Simulation summary

compound  space group  functional  absorption cross section per unit volume of a small sphere in water from 400 to 700 nm [μm²/μm³]  absorption cross section per unit volume of a small sphere in water from 700 to 1350 nm [μm²/μm³]
Tl3Rh2Ca2  C2/m  r²SCAN  18  5.9
Sr2Ir4InSn3  P-4m2  r²SCAN  23  5.3
Rh5Mo4V  Pmmm  r²SCAN  7.2  2.9
In4Hf3  P4/mbm  r²SCAN  12  4.5